Relaxed structures from a DFT study of a neutral Te atom on Si's site in clean Si(001)-2×1, with its top layer of P

They can include metastable forms and reference structures, such as a clean host or a free molecule. Learned potentials proposed many of the starting structures, and made any amorphous part.

A slab (H32P16Si207Te), relaxed in r2SCAN+rVV10 with the first 64 atoms held:
256
Lattice="15.3748 0 0 0 15.3748 0 0 0 32.5" pbc="T T F"
H 1.133 1.922 6
H 2.711 1.922 6
H 4.977 1.922 6
H 6.554 1.922 6
H 8.82 1.922 6
H 10.398 1.922 6
H 12.664 1.922 6
H 14.242 1.922 6
H 1.133 5.766 6
H 2.711 5.766 6
H 4.977 5.766 6
H 6.554 5.766 6
H 8.82 5.766 6
H 10.398 5.766 6
H 12.664 5.766 6
H 14.242 5.766 6
H 1.133 9.609 6
H 2.711 9.609 6
H 4.977 9.609 6
H 6.554 9.609 6
H 8.82 9.609 6
H 10.398 9.609 6
H 12.664 9.609 6
H 14.242 9.609 6
H 1.133 13.453 6
H 2.711 13.453 6
H 4.977 13.453 6
H 6.554 13.453 6
H 8.82 13.453 6
H 10.398 13.453 6
H 12.664 13.453 6
H 14.242 13.453 6
Si 0 1.922 6.968
Si 3.844 1.922 6.968
Si 7.687 1.922 6.968
Si 11.531 1.922 6.968
Si 0 5.766 6.968
Si 3.844 5.766 6.968
Si 7.687 5.766 6.968
Si 11.531 5.766 6.968
Si 0 9.609 6.968
Si 3.844 9.609 6.968
Si 7.687 9.609 6.968
Si 11.531 9.609 6.968
Si 0 13.453 6.968
Si 3.844 13.453 6.968
Si 7.687 13.453 6.968
Si 11.531 13.453 6.968
Si 0 0 8.327
Si 3.844 0 8.327
Si 7.687 0 8.327
Si 11.531 0 8.327
Si 0 3.844 8.327
Si 3.844 3.844 8.327
Si 7.687 3.844 8.327
Si 11.531 3.844 8.327
Si 0 7.687 8.327
Si 3.844 7.687 8.327
Si 7.687 7.687 8.327
Si 11.531 7.687 8.327
Si 0 11.531 8.327
Si 3.844 11.531 8.327
Si 7.687 11.531 8.327
Si 11.531 11.531 8.327
Si 5.765 -0.001 9.69
Si 9.608 -0.002 9.68
Si 1.921 3.844 9.681
Si 5.766 3.843 9.69
Si 9.609 3.843 9.68
Si 13.454 3.843 9.69
Si 1.921 7.688 9.681
Si 5.765 7.689 9.69
Si 9.609 7.689 9.68
Si 13.454 7.688 9.69
Si 1.92 11.533 9.679
Si 5.765 11.533 9.69
Si 9.608 11.533 9.68
Si 13.456 11.536 9.686
Si 1.92 15.373 9.679
Si 13.456 15.37 9.685
Si 1.918 1.919 11.032
Si 9.611 1.919 11.032
Si 13.463 1.914 11.041
Si 1.919 5.766 11.037
Si 9.61 5.766 11.033
Si 1.917 9.613 11.032
Si 9.61 9.612 11.033
Si 13.461 9.617 11.043
Si 1.918 13.453 11.036
Si 9.606 13.453 11.037
Si 5.764 1.92 11.052
Si 5.763 5.766 11.052
Si 13.452 5.766 11.053
Si 5.763 9.612 11.052
Si 5.763 13.454 11.056
Si 13.451 13.453 11.055
Si 0.012 1.922 12.405
Si 3.827 1.914 12.397
Si 7.698 1.918 12.4
Si 11.535 1.905 12.382
Si 0.009 5.767 12.409
Si 3.832 5.767 12.405
Si 7.697 5.766 12.401
Si 11.518 5.766 12.404
Si 0.011 9.613 12.405
Si 3.826 9.618 12.398
Si 7.696 9.615 12.401
Si 11.532 9.625 12.384
Si 0.008 13.454 12.406
Si 3.828 13.454 12.405
Si 7.694 13.454 12.406
Si 11.516 13.453 12.405
Si 11.532 3.825 13.736
Si 11.53 7.705 13.739
Si 0.012 0.002 13.767
Si 3.819 -0.001 13.766
Si 7.699 0.002 13.768
Si 0.017 3.843 13.768
Si 3.812 3.839 13.756
Si 7.703 3.84 13.756
Si 0.015 7.692 13.769
Si 3.811 7.694 13.757
Si 7.702 7.692 13.759
Si 0.012 11.533 13.767
Si 3.817 11.535 13.767
Si 7.698 11.531 13.768
Si 11.51 11.533 13.764
Si 11.512 15.373 13.763
Si 13.447 0.001 15.091
Si 5.757 3.811 15.066
Si 9.631 3.796 15.109
Si 13.45 3.841 15.089
Si 5.755 7.722 15.067
Si 9.629 7.733 15.114
Si 13.449 7.692 15.091
Si 5.756 11.536 15.091
Si 13.446 11.534 15.09
Si 5.757 15.371 15.09
Si 1.915 0.001 15.166
Si 1.919 3.846 15.169
Si 1.918 7.691 15.17
Si 1.915 11.535 15.166
Si 9.603 11.535 15.161
Si 9.605 15.372 15.16
Si 5.541 5.765 16.307
Si 9.911 5.761 16.302
Si 5.747 1.914 16.44
Si 13.447 1.921 16.435
Si 13.468 5.767 16.429
Si 5.747 9.618 16.44
Si 13.446 9.613 16.435
Si 5.755 13.455 16.441
Si 13.444 13.455 16.436
Si 1.909 1.924 16.542
Si 9.602 1.917 16.536
Si 1.907 5.77 16.545
Si 1.909 9.614 16.544
Si 9.599 9.617 16.538
Si 1.913 13.455 16.542
Si 9.601 13.454 16.539
Si 7.62 1.881 17.833
Si 11.577 1.922 17.845
Si 11.576 9.616 17.845
Si 7.618 9.659 17.837
Si 7.623 13.457 17.849
Si 11.576 13.456 17.845
Si 3.881 1.922 17.856
Si 15.308 1.923 17.852
Si 3.849 5.771 17.889
Te 7.65 5.776 17.86
Si 11.636 5.768 17.861
Si 15.316 5.768 17.855
Si 3.881 9.617 17.857
Si 15.308 9.613 17.852
Si 3.887 13.457 17.852
Si 15.309 13.455 17.851
Si 3.906 0.001 19.216
Si 11.597 0.001 19.207
Si 15.282 0.003 19.213
Si 3.901 3.84 19.225
Si 11.601 3.844 19.209
Si 15.281 3.844 19.213
Si 3.9 7.701 19.228
Si 11.599 7.694 19.208
Si 15.278 7.692 19.213
Si 3.905 11.54 19.219
Si 7.591 11.548 19.222
Si 11.596 11.536 19.208
Si 15.282 11.534 19.213
Si 7.593 15.366 19.221
Si 7.577 3.607 19.394
Si 7.573 7.949 19.413
Si 1.905 0.003 20.414
Si 9.598 0.003 20.407
Si 1.899 3.844 20.421
Si 9.627 3.839 20.441
Si 1.896 7.696 20.422
Si 9.626 7.702 20.445
Si 1.904 11.536 20.415
Si 9.597 11.534 20.408
Si 5.744 0.006 20.734
Si 13.437 0.004 20.725
Si 13.437 3.845 20.728
Si 13.436 7.693 20.728
Si 5.743 11.535 20.737
Si 13.435 11.535 20.724
Si 5.702 3.833 20.785
Si 5.697 7.714 20.792
Si 1.907 1.921 21.705
Si 9.6 1.911 21.713
Si 1.901 5.77 21.703
Si 9.585 5.769 21.708
Si 1.905 9.619 21.707
Si 9.604 9.629 21.717
Si 1.899 13.458 21.702
Si 9.592 13.456 21.696
Si 13.435 1.922 22.148
Si 13.431 5.769 22.144
Si 13.435 9.617 22.149
Si 13.429 13.457 22.143
Si 5.729 1.908 22.186
Si 5.734 5.771 22.181
Si 5.726 9.635 22.191
Si 5.736 13.458 22.156
Si 0.197 1.924 23.262
Si 3.586 1.911 23.296
Si 7.89 1.924 23.269
Si 11.302 1.918 23.278
Si 0.193 5.771 23.264
Si 3.59 5.771 23.284
Si 7.885 5.771 23.279
Si 11.293 5.769 23.267
Si 0.197 9.618 23.264
Si 3.582 9.631 23.3
Si 7.891 9.618 23.27
Si 11.305 9.624 23.282
Si 0.189 13.459 23.263
Si 3.592 13.457 23.277
Si 7.886 13.457 23.26
Si 11.293 13.457 23.264
P 0.73 0.001 24.54
P 8.441 0.001 24.537
P 0.738 3.847 24.537
P 8.443 3.847 24.544
P 10.741 3.846 24.541
P 0.736 7.695 24.538
P 8.446 7.694 24.544
P 10.744 7.692 24.542
P 0.727 11.542 24.542
P 8.443 11.541 24.54
P 10.744 11.543 24.55
P 10.742 15.372 24.547
P 3.032 3.843 24.555
P 3.031 7.698 24.557
P 3.022 11.544 24.561
P 3.027 15.371 24.56

A slab (H32P16Si207Te), relaxed in r2SCAN+rVV10 with the first 64 atoms held:
256
Lattice="15.3748 0 0 0 15.3748 0 0 0 32.5" pbc="T T F"
H 1.133 1.922 6
H 2.711 1.922 6
H 4.977 1.922 6
H 6.554 1.922 6
H 8.82 1.922 6
H 10.398 1.922 6
H 12.664 1.922 6
H 14.242 1.922 6
H 1.133 5.766 6
H 2.711 5.766 6
H 4.977 5.766 6
H 6.554 5.766 6
H 8.82 5.766 6
H 10.398 5.766 6
H 12.664 5.766 6
H 14.242 5.766 6
H 1.133 9.609 6
H 2.711 9.609 6
H 4.977 9.609 6
H 6.554 9.609 6
H 8.82 9.609 6
H 10.398 9.609 6
H 12.664 9.609 6
H 14.242 9.609 6
H 1.133 13.453 6
H 2.711 13.453 6
H 4.977 13.453 6
H 6.554 13.453 6
H 8.82 13.453 6
H 10.398 13.453 6
H 12.664 13.453 6
H 14.242 13.453 6
Si 0 1.922 6.968
Si 3.844 1.922 6.968
Si 7.687 1.922 6.968
Si 11.531 1.922 6.968
Si 0 5.766 6.968
Si 3.844 5.766 6.968
Si 7.687 5.766 6.968
Si 11.531 5.766 6.968
Si 0 9.609 6.968
Si 3.844 9.609 6.968
Si 7.687 9.609 6.968
Si 11.531 9.609 6.968
Si 0 13.453 6.968
Si 3.844 13.453 6.968
Si 7.687 13.453 6.968
Si 11.531 13.453 6.968
Si 0 0 8.327
Si 3.844 0 8.327
Si 7.687 0 8.327
Si 11.531 0 8.327
Si 0 3.844 8.327
Si 3.844 3.844 8.327
Si 7.687 3.844 8.327
Si 11.531 3.844 8.327
Si 0 7.687 8.327
Si 3.844 7.687 8.327
Si 7.687 7.687 8.327
Si 11.531 7.687 8.327
Si 0 11.531 8.327
Si 3.844 11.531 8.327
Si 7.687 11.531 8.327
Si 11.531 11.531 8.327
Si 1.923 -0.001 9.681
Si 5.765 0.001 9.693
Si 9.611 -0.001 9.684
Si 13.453 0 9.692
Si 1.923 3.841 9.681
Si 5.761 3.83 9.682
Si 9.613 3.829 9.675
Si 13.454 3.842 9.693
Si 1.923 7.687 9.684
Si 5.763 7.688 9.685
Si 9.61 7.687 9.681
Si 13.452 7.686 9.696
Si 1.922 11.534 9.68
Si 5.76 11.548 9.68
Si 9.613 11.544 9.675
Si 13.454 11.53 9.694
Si 1.925 1.92 11.039
Si 9.618 1.918 11.046
Si 1.916 5.763 11.037
Si 5.724 5.755 11.027
Si 9.645 5.754 11.014
Si 1.914 9.612 11.036
Si 5.72 9.624 11.021
Si 9.642 9.62 11.015
Si 1.925 13.453 11.039
Si 9.616 13.455 11.046
Si 5.769 1.92 11.064
Si 13.458 1.921 11.059
Si 13.457 5.764 11.06
Si 13.456 9.608 11.061
Si 5.768 13.456 11.063
Si 13.458 13.452 11.059
Si 7.687 5.532 12.248
Si 7.679 9.851 12.239
Si 0.016 1.921 12.41
Si 3.836 1.917 12.411
Si 7.706 1.909 12.411
Si 11.529 1.918 12.415
Si 0.015 5.764 12.414
Si 3.821 5.756 12.41
Si 11.529 5.761 12.416
Si 0.012 9.608 12.414
Si 3.821 9.618 12.408
Si 11.528 9.609 12.418
Si 0.017 13.452 12.411
Si 3.834 13.456 12.411
Si 7.705 13.467 12.411
Si 11.528 13.453 12.414
Si 0.025 -0.001 13.773
Si 3.833 -0.001 13.777
Si 7.715 0 13.784
Si 0.025 3.841 13.772
Si 3.829 3.837 13.774
Si 7.715 3.799 13.797
Si 11.525 3.838 13.779
Si 0.035 7.686 13.772
Si 3.792 7.688 13.751
Te 7.757 7.691 13.792
Si 11.579 7.684 13.77
Si 0.024 11.531 13.772
Si 3.829 11.536 13.774
Si 11.525 11.533 13.779
Si 7.712 11.576 13.795
Si 11.524 15.373 13.778
Si 5.773 -0.001 15.102
Si 5.768 3.832 15.101
Si 13.467 3.839 15.104
Si 13.487 7.685 15.109
Si 5.768 11.538 15.103
Si 13.466 11.531 15.103
Si 13.464 15.372 15.102
Si 1.927 3.84 15.174
Si 9.625 3.834 15.184
Si 1.926 7.687 15.18
Si 1.926 11.533 15.173
Si 9.624 11.535 15.181
Si 1.93 15.373 15.173
Si 9.624 15.371 15.178
Si 5.558 7.686 15.251
Si 9.958 7.679 15.434
Si 13.466 1.918 16.449
Si 13.468 5.759 16.449
Si 13.467 9.61 16.448
Si 13.466 13.451 16.449
Si 5.777 1.916 16.453
Si 5.775 5.726 16.479
Si 5.773 9.646 16.48
Si 5.775 13.455 16.453
Si 1.933 1.919 16.551
Si 9.628 1.914 16.559
Si 9.651 5.71 16.613
Si 1.937 5.76 16.55
Si 1.936 9.613 16.55
Si 9.649 9.654 16.608
Si 1.932 13.453 16.551
Si 9.626 13.454 16.557
Si 3.909 1.918 17.863
Si 7.648 1.919 17.861
Si 11.606 1.916 17.867
Si 15.333 1.919 17.862
Si 11.626 5.744 17.891
Si 3.903 5.754 17.877
Si 7.652 5.755 17.874
Si 15.336 5.758 17.862
Si 3.901 9.617 17.877
Si 7.65 9.612 17.873
Si 11.624 9.625 17.889
Si 15.334 9.611 17.861
Si 7.647 13.449 17.86
Si 3.907 13.454 17.863
Si 11.604 13.452 17.866
Si 15.333 13.451 17.862
Si 3.934 3.831 19.236
Si 7.629 3.833 19.231
Si 11.649 3.824 19.248
Si 15.313 3.837 19.227
Si 3.941 7.686 19.224
Si 7.628 7.684 19.227
Si 11.63 7.685 19.224
Si 15.312 7.685 19.219
Si 3.933 11.54 19.235
Si 7.627 11.534 19.23
Si 11.645 11.545 19.247
Si 15.313 11.532 19.227
Si 3.936 15.373 19.225
Si 7.625 15.372 19.223
Si 11.628 15.372 19.227
Si 15.311 15.372 19.225
Si 1.934 3.835 20.43
Si 9.635 3.836 20.424
Si 1.938 7.684 20.419
Si 9.631 7.684 20.422
Si 1.934 11.534 20.43
Si 9.632 11.533 20.424
Si 1.936 15.372 20.423
Si 9.626 15.372 20.42
Si 5.784 3.837 20.743
Si 5.784 7.685 20.74
Si 13.471 7.684 20.742
Si 5.783 11.532 20.743
Si 5.783 15.372 20.737
Si 13.472 15.372 20.745
Si 13.484 3.828 20.76
Si 13.482 11.539 20.758
Si 1.936 1.914 21.716
Si 9.63 1.916 21.71
Si 1.939 5.762 21.706
Si 9.63 5.761 21.705
Si 1.939 9.606 21.706
Si 9.628 9.608 21.705
Si 1.936 13.455 21.715
Si 9.629 13.453 21.709
Si 5.785 1.916 22.161
Si 13.48 1.911 22.176
Si 5.785 5.762 22.158
Si 13.475 5.761 22.163
Si 5.785 9.608 22.158
Si 13.474 9.607 22.163
Si 5.784 13.453 22.16
Si 13.479 13.457 22.175
Si 0.243 1.911 23.292
Si 3.645 1.916 23.275
Si 7.928 1.917 23.275
Si 11.331 1.915 23.279
Si 0.241 5.763 23.278
Si 3.643 5.762 23.271
Si 7.928 5.761 23.271
Si 11.33 5.762 23.273
Si 0.241 9.606 23.277
Si 3.643 9.606 23.271
Si 7.927 9.608 23.271
Si 11.329 9.606 23.272
Si 0.243 13.457 23.29
Si 3.644 13.452 23.276
Si 7.926 13.453 23.275
Si 11.33 13.452 23.278
P 3.095 3.841 24.546
P 8.479 3.84 24.547
P 10.777 3.84 24.547
P 0.796 7.685 24.55
P 3.094 7.684 24.546
P 8.478 7.684 24.544
P 10.776 7.684 24.545
P 3.094 11.527 24.547
P 8.477 11.529 24.547
P 10.776 11.528 24.547
P 0.797 3.843 24.554
P 0.796 11.527 24.552
P 0.804 15.371 24.568
P 3.103 15.372 24.556
P 8.477 15.372 24.552
P 10.776 15.371 24.555
